HSE06 predicts that a Cd dopant on a Sn site (Cd<sub>Sn</sub>) in rutile tin dioxide (total spin moment of 3 μB in the +1 charge state and 2 μB in the 0 charge state, with a metastable structure in the 0 charge state) (remark: such values missed their lab check) has an emission FWHM at 0 K for electron capture in charge state +1 of 0.47 eV.
ωB97M-V/SMD//B3LYP-D4 predicts that Sc–O bond cleavage in Sc(OH)F(H<sub>2</sub>O)-OSc(OH)<sub>2</sub>(H<sub>2</sub>O) (a cluster model of Sc<sub>2</sub>O<sub>3</sub>) by H<sub>2</sub>O<sub>2</sub> in aqueous solution with the reagent's O–O bond left intact (alternative path (not the lowest found) with the incoming ligand adding to the metal first, 3 extra explicit waters, 1 M etchant) (remark: this method missed its lab check; a structure keeps a stray imaginary mode; the metal has fewer neighbors than in many solids, so may react far more easily than its film; the metal may hold too few waters; ωB97M-V's barriers on metals are below measured ones; forms with a further bridge, which can be much lower, were left out) has a Gibbs free energy of activation ΔG‡ at 25 °C for the greatest climb from the reactants or any previously reached minimum of 48.5 kJ mol⁻¹.
PBEsol predicts that a 16-formula-unit rock-salt MgO cell with 1 Zr on the Mg sublattice and 1 empty Mg site (most stable ordering found, relaxed to zero stress, space group I4/mmm, pc axes ordered a ≤ b ≤ c, single domain at 0 K, clamped lattice) (remark: not checked against measurements; r2SCAN+rVV10 misses the rise in permittivity seen in real (Be,Mg)O films) has a large-signal ε<sub>r</sub> (E ∥ c, ±1 MV/cm) of 12.2, an electric-field-induced polarisation in the c direction at 1 MV/cm of 0.99 μC/cm² and a charged energy density for a c-axis field of 1 MV/cm of 0.50 J/cm³.
r2SCAN gives an O atom (neighbours Ga at 1.84 Å (which has 4 O), Zn at 1.87 Å (3 O), Zn at 1.91 Å (4 O); 3.13 Å from the defect) at an O vacancy holding one H (charge +1; as H on metal; the missing O was bonded to 1 Ga and 2 Zn; nearest metals Ga at 1.7 Å, Zn at 2.0 Å, Zn at 2.2 Å, Zn at 2.9 Å and Zn at 3.8 Å) in amorphous ternary oxide containing gallium and zinc in a mole ratio of 1 to 1 (remark: such values missed their lab check; a learned potential made the glass) a C_Q(¹⁷O) of 5.19 MHz and a quadrupolar asymmetry parameter η<sub>Q</sub> of 0.79.
r2SCAN predicts that Si_i in amorphous Zr<sub>41</sub>Si<sub>11</sub>N<sub>48</sub> (atom relaxed after insertion at the largest voids, unweighted mean over sites) (remark: not checked against measurements; a learned potential made the glass; the glass settled further at some sites) has a solution energy referenced to bulk Si of 0.47 eV.
transition-state theory on r2SCAN+rVV10 gives the reaction Si-O + H2S → Si-SH + H-O of one molecule with one Si-O bond in amorphous La<sub>2</sub>Si<sub>2</sub>O<sub>7</sub> network (for one 1.61 Å Si–O bond chosen for a low-energy transition state, attacked Si bonded to 4 O, leaving O bonded to 1 Si and 2 La at 99° and 109° to that bond) (remark: not checked against measurements; a learned potential made the glass; other bonds change too; includes the molecule's move from another atom, where it may react more easily; the attacked bond doesn't fully break; no tunnelling or back reaction) a lg A at 25 °C (prefactor A in s⁻¹, incl. ZPVE contribution) of 14.4, a lg A at 400 °C (prefactor A in s⁻¹, incl. ZPVE contribution) of 13.6 and a lg A at 900 °C (prefactor A in s⁻¹, incl. ZPVE contribution) of 13.4.
r2SCAN+rVV10 predicts that a Br atom (in Br3Ti; bonded to Ti) of reacted TiBr4 (split into Br3Ti (on Co and Si) and Br (on Co and Si)) on clean CoSi<sub>2</sub>(111) with the surface stacking sequence Si/Co/Si (adsorbed at an areal density of 0.91/nm²) (remark: other products may be lower) has a bond distance R(Br–Ti) of 2.40 angstrom and a height h above the top non-H atom of the adsorbate-free slab of 3.3 angstrom.
HSE06 predicts that Al on Si's site next to N on O's site in alpha-quartz SiO2 in P3221 (in its lowest form at each charge) (remark: the pair may not be bound; the supercell may bias an open shell's anisotropy; not checked against measurements) has a lowest eigenvalue of the elastic dipole tensor in charge state -1, with the Fermi level at the VBM (positive for lattice expansion) of 0.7 eV, an intermediate principal value of the elastic dipole tensor (positive = expansive) for charge state -1, Fermi level at the VBM of 1.7 eV and a P<sub>max</sub>(q = -1, E<sub>F</sub> = E<sub>VBM</sub>), largest eigenvalue of the elastic dipole tensor (positive = expansion) of 5.1 eV.
r2SCAN+rVV10 on rev-vdW-DF2 geometries predicts that an ordered monolayer of the carboxylic acid C12H24O3 (R-COOH → RCOO* + ½ H2, R = 11-hydroxyundecyl) on bare Rh(111) (4.6 molecules per nm², 2 per cell) (remark: not checked against measurements) has an average reaction energy per adsorbate (uncoated surface and gas as reference, negative = favourable) of -1.99 eV and a substrate work function before coating of 5.25 eV.
LAK on r2SCAN geometries gives an O atom (bonded to 3 In and 1 Ga; 3.18 Å from the defect) at an O vacancy holding two H (charge +2; as one H on metal and a hydroxyl; the missing O was bonded to 3 Ga; nearest metals Ga at 1.9 Å, Ga at 2.2 Å, Ga at 2.3 Å, In at 3.5 Å and Ga at 3.7 Å) in amorphous In-Ga oxide (In:Ga = 1:5) (remark: such values missed their lab check; a learned potential made the glass) a C_Q(¹⁷O) of -2.24 MHz.
r2SCAN+rVV10 with HSE06 band edges + a hydrogenic model with r2SCAN's band mass predicts that a Li dopant on an In site (Li<sub>In</sub>) in indium antimonide (remark: an unsure finite-size correction; spin-orbit coupling matters here, and is left out; this method missed its lab check) has a (0/−) CTL above the VBM of 0.02 eV, a (0/−) CTL below the CBM of 0.34 eV, a (−/2−) CTL above the VBM of 0.07 eV and a (−/2−) CTL below the CBM of 0.29 eV.
optB86b-vdW on r2SCAN geometries predicts that an Ir dopant on a Mo site (Ir<sub>Mo</sub>) in trimolybdenum silicide in No. 223 (rich limits from the elemental reference phases or the onset of spontaneous vacancy formation, neglecting secondary compound phases) (remark: not checked against measurements) has a dissolution energy of Ir from bulk Ir (Mo-rich) of 0.87 eV and a dissolution energy of Ir from bulk Ir (Si-rich) of 0.46 eV.
r2SCAN predicts that interstitial Ar diffusion in rhodium silicide in No. 62 (at rest: Ar in a Si site, Si expelled, highest 3D-diffusion saddle, Ar neighbours 3 Rh, 3 Si, host Rh and Si off lattice sites) has an Ar vibrational energy ħω (lowest of three modes, frozen host lattice) of 21 meV, a second-lowest of the three local vibrational mode energies of Ar (host atoms fixed) of 29 meV and a vibrational quantum hν of Ar in a rigid host (stiffest of three modes) of 39 meV.
r2SCAN predicts that interstitial K in zinc-blende ZnS in F-43m (remark: a lower state may be missing) has a N<sub>unpaired</sub> (q = +1) of 0.0 and a N<sub>unpaired</sub> (q = 0) of 1.
RPBE predicts that a regular Ga–O bond near the Al<sub>2</sub>O<sub>3</sub>/In<sub>0.5</sub>Ga<sub>0.5</sub>As(110) interface (0.0 Å into the amorphous Al2O3 from interface 1, the upper (110) face of In0.5Ga0.5As against Al2O3, total charge 0, reaction: Ga-O + H2 → Ga-H + H-O) (remark: one path at one site in one model; not checked against measurements) has an E<sub>IS</sub> relative to neutral site + H<sub>2</sub>(g) of 0.64 eV, an E<sub>TS</sub> relative to neutral site + H<sub>2</sub>(g) of 1.33 eV and an energy of the final state with respect to the neutral site plus free H<sub>2</sub> of 1.12 eV.
HSE06 gives As on Si's site next to interstitial Si in diamond cubic Si in Fd-3m (net spin 0 μB at charge +3 and 1 μB at charge +2) (remark: one charge is never the lowest (negative U); the pair isn't bound at some charges; such values missed their lab check) an E(q = +3, R<sub>eq</sub> of q = +2) − E(q = +3, R<sub>eq</sub> of q = +3) of 0.33 eV, a Huang–Rhys S of the final charge state +3 after a vertical transition at the geometry of charge state +2 of 17, a ħω_eff, charge state q = +3, along the +3/+2 configuration coordinate of 20 meV, an E(q = +2, R<sub>eq</sub> of q = +3) − E(q = +2, R<sub>eq</sub> of q = +2) of 0.23 eV, a Huang–Rhys S of the final charge state +2 after a vertical transition at the geometry of charge state +3 of 11 and a ħω_eff, charge state q = +2, along the +3/+2 configuration coordinate of 21 meV.
HSE06 gives the C-C pair (C<sub>N</sub>–C<sub>Si</sub>) in beta-silicon nitride in No. 176 (lowest-energy configuration for each charge state) (remark: not checked against measurements) a charge-state -1 relaxation volume, Fermi level pinned to the valence band edge of -1.5 Å^3, an Ω<sub>rel</sub> for q = -1 with E<sub>F</sub> at the conduction-band minimum of -3.7 Å^3, a strain derivative of the defect formation energy, dE_f/dε, for biaxial tension in the (001) plane, q = -1, E<sub>F</sub> at the VBM of -78 meV/%, a lowest slope of formation energy vs. tensile strain among defect orientations, uniaxial stress along [100], charge -1, Fermi level at the valence band maximum of -75 meV/% and a max. dE_f/dε over orientations (uniaxial stress ∥ [100], tensile ε > 0, q = -1, E<sub>F</sub> = E<sub>VBM</sub>) of 45 meV/%.
transition-state theory on r2SCAN+rVV10 predicts that the reaction La-O + NH3 → La-NH2 + H-O of one molecule with one La-O bond in amorphous La<sub>2</sub>Hf<sub>2</sub>O<sub>7</sub> network (at a representative 2.55 Å La–O bond, with the attacked La coordinated by 8 O, and the leaving O by 1 Hf and 3 La at 101°, 111° and 115° to that bond) (remark: not checked against measurements; a learned potential made the glass; other bonds change too; the search is unsure in glasses with a metal; the attacked bond doesn't fully break; includes a lasting rearrangement of the glass; a higher saddle may lie on the way; no tunnelling or back reaction) has a log10 of the number of reactions per bond per second at 400 °C when equilibrated with the gas at 1 bar of -8.2 and a log10 of the number of reactions per bond per second at 900 °C when equilibrated with the gas at 1 bar of -2.8.
HSE06 ΔSCF on r2SCAN geometries gives Ga on As's site next to Te on As's site in zinc-blende GaAs in F-43m (charge -1, atom: As with 4 Ga at 2.43 to 2.48 Å, 4.0 Å from the defect) (remark: such values missed their lab check; one k-point can split like atoms by about 0.3 eV) an As 3d XPS chemical shift relative to the defect-free host of -0.41 eV.
r2SCAN gives interstitial O diffusion in cadmium telluride (path: the lowest for long-range travel, charge 0) (remark: a rival form or path lies close; not checked against measurements) an energy barrier to migration with the cell volume changed hydrostatically by -1.5% of 0.904 eV, an energy barrier to migration with the cell volume changed hydrostatically by +1.5% of 0.931 eV, an activation energy for migration in the most favorable orientation, (001) biaxial strain of -2% of 0.854 eV, an activation energy for migration in the most favorable orientation, (001) biaxial strain of +2% of 0.919 eV, an activation energy for migration in the most favorable orientation, uniaxially stressed along [110] to -1% strain of 0.904 eV and an activation energy for migration in the most favorable orientation, uniaxially stressed along [110] to +1% strain of 0.931 eV.
r2SCAN+rVV10 gives a lone sodium adatom on monolayer MoTe<sub>2</sub> (remark: this method missed its lab check on metal adatoms) an adsorption energy relative to the free atom (negative = bound) of -1.108 eV.
PBE0-D3(BJ) on r2SCAN+rVV10 geometries predicts that the reaction Si-H + HCl → Si-Cl + H2 of one molecule with one Si-H bond in silicon-rich a-SiN:H ([H] = 13 at.%, cell composition Si<sub>52</sub>N<sub>56</sub>H<sub>16</sub>) (scissile bond 1.48 Å, one site picked for a low-lying TS, Si reaction center bound to 1 H and 3 N, departing H bound to 1 Si) (remark: barely checked against measurements; the glass is a bond-switching model; probably about 0.2 eV too low, to judge by coupled cluster on molecules) has a saddle-point energy (isolated molecule + pristine glass taken as zero) of 0.74 eV and an E<sub>a</sub> (from the molecule's lowest state next to the bond) of 1.14 eV.
r2SCAN+rVV10//rev-vdW-DF2 predicts that the reaction Ru(dmpd)2* → Ru(CH3C(CH)CHC(CH2)CH3)(dmpd)* + H* on Ru(10-15) precovered with 1.2 dmpd per nm² (1.69 nm² cell, dmpd: 2,4-dimethylpentadienyl) (remark: the same calculation in rev-vdW-DF2 missed its lab check on clean surfaces' barriers) has a TS energy vs. gas-phase reactant of -3.39 eV and a transition-state energy relative to that on the clean surface, both referenced to the gas phase of 1.91 eV.
r2SCAN predicts that the 13 non-hydroxyl O atoms (those within 4 Å of the defect) at interstitial H (charge +1; as a hydroxyl; nearest metals Zn at 2.4 Å, Zn at 2.4 Å, Zn at 2.5 Å, Zn at 2.6 Å and In at 2.8 Å) in amorphous ternary oxide containing indium and zinc in a mole ratio of 1 to 2 (remark: not checked against measurements; a learned potential made the glass; without the cell's charged background, about 0.2 eV higher per unit of positive charge) has a mean initial-state chemical shift in O 1s binding energy with respect to the same sites in the defect-free host of 0.10 eV.